Calculated properties

clean Ru(0001) surface, reaction HfCp(NMe2)3 → C11H22HfN3* + H* (by C-H scission; HfCp(NMe2)3 = (cyclopentadienyl)tris(dimethylamido)hafnium) at a full inhibitor layer of butylphosphonic acid (bound by BuPO3H2 → PC4H10O3* + ½ H2; 5.7 per nm²), less one molecule per cell,, 1.57 nm² cell, gas at 10 Pa; transition-state theory on r2SCAN+rVV10 (remark: not checked against measurements; from a constrained structure, not a true saddle; the reference layer relaxed to a lower form; with estimated vibrations); log10 of the prefactor of the reaction from the adsorbed state in s⁻¹ at 250 °C 8.4; log10 of the forward rate constant from the adsorbed state (s⁻¹) at 250 °C -35.9
a-SiO₂ with a surface OH coverage of 4.1 per nm², reaction O-[C3H9Si]* + AlEt3 → O-AlEt2* + [C3H9Si]Et (AlEt3 = triethylaluminium) at a full inhibitor layer of (dimethylamino)trimethylsilane (bound by SiMe3(NMe2) + H* → SiC3H9* + C2H7N; 2.8 per nm²), 1.45 nm² cell, gas at 10 Pa; transition-state theory on r2SCAN+rVV10 (remark: not checked against measurements; one patch of a glass that a learned potential made; the slab has a lower form; with estimated vibrations); log10 of the prefactor of the reaction from the adsorbed state in s⁻¹ at 250 °C 9.9; log10 of the forward rate constant from the adsorbed state (s⁻¹) at 250 °C -8.0